Q: What does DFT-r2SCAN give for LaPtGa in P63/mmc, hexagonal?
A: The daylight through a 10 nm film is 50 %, the width of hyperbolic range is 0.00 eV and the mean interband ε2 from 800 to 2500 nm is 35.

Q: What does DFT-r2SCAN give for NaSnS2 in R-3m, rhombohedral?
A: The daylight through a 10 nm film is 78 %, the width of hyperbolic range is 0.37 eV and the mean interband ε2 from 800 to 2500 nm is 0.00.

Task: estimate the DFT-r2SCAN result for Sc3NbN4 in Cmmm, orthorhombic.
Answer: daylight through a 10 nm film 76 %, width of hyperbolic range 0.00 eV and mean interband ε2 from 800 to 2500 nm 4.4

Task: estimate the r²SCAN+rVV10 result for Y6Si2AsTe3 in C2/m, monoclinic.
Answer: daylight through a 10 nm film 43 %, width of hyperbolic range 0.00 eV and mean interband ε2 from 800 to 2500 nm 4.0